We ran r²SCAN on the (110) surface of Ba4TiN4 in P-1 and found that its surface energy per unit area is 0.58 J/m^2.
We ran r²SCAN on ordered MgGe0.5Si0.5N2 in Pc, no. 7 and found that its formation enthalpy is -1.05 eV per atom.
We ran r2SCAN+rVV10 on Hg2P2Se6 in C2/m and found that its magnetic moment is 0.00 μ_B/atom.
When Al2AsInMgSe4 in P1, no. 1 is calculated with r2SCAN+rVV10, the D_calc is 4.17 g/cm³, the E_compound − E_competing phases is 45 meV atom⁻¹ and the atomization energy per atom is 3.80 eV per atom.